Simulation summary

Compound	System	Method	Remark	Result
a 3-atom Mg cluster on hydroxylated α-Al2O3(0001), with 15.3 bridging OH per nm²	lowest heaped or upright form	r²SCAN+rVV10	may include a change of the surface itself	shortest intracluster Mg–Mg distance 3.01 Å; d_min to surface O 2.09 Å; cluster charge by Bader (QTAIM) partitioning 0.57 e; net Hirshfeld spin moment of the cluster 0.0 μB; cluster–substrate binding energy excluding the relaxation of the detached cluster (positive = bound) 1.81 eV
3-atom Mg nanocluster on W(110) with O occupying threefold hollows in a (2×1) superstructure at 50% of a monolayer	putative global minimum, including any reaction with the surface	r²SCAN+rVV10	it reacts with the surface, and a lower structure may well be missing	shortest intracluster Mg–Mg distance 2.80 Å; d_min to surface O 1.90 Å; cluster charge by Bader (QTAIM) partitioning 4.91 e; net Hirshfeld spin moment of the cluster 0.0 μB; cluster–substrate binding energy excluding the relaxation of the detached cluster (positive = bound) 6.78 eV
supported magnesium cluster of 5 atoms on uncovered CoSi2(111) (Si-Co-Si trilayer-terminated)	energetically preferred 3D or upright adsorption geometry	r²SCAN+rVV10	-	shortest intracluster Mg–Mg distance 2.93 Å; d_min to surface Si 2.60 Å; cluster charge by Bader (QTAIM) partitioning 5.22 e; net Hirshfeld spin moment of the cluster 0.6 μB; cluster–substrate binding energy excluding the relaxation of the detached cluster (positive = bound) 10.74 eV
2-atom Mg cluster adsorbed on H-passivated Si(100)-2×1, one H bonded to every dimer atom	energetically preferred 3D or upright adsorption geometry	r²SCAN+rVV10	-	shortest intracluster Mg–Mg distance 3.10 Å; d_min to surface H 2.90 Å; cluster charge by Bader (QTAIM) partitioning 0.80 e; net Hirshfeld spin moment of the cluster 0.0 μB; cluster–substrate binding energy excluding the relaxation of the detached cluster (positive = bound) 0.67 eV
Mg3/Al(111)	most stable isomer lying flat on the surface	r²SCAN+rVV10	-	shortest intracluster Mg–Mg distance 3.02 Å; d_min to surface Al 2.82 Å; net Hirshfeld spin moment of the cluster 0.0 μB; cluster–substrate binding energy excluding the relaxation of the detached cluster (positive = bound) 3.88 eV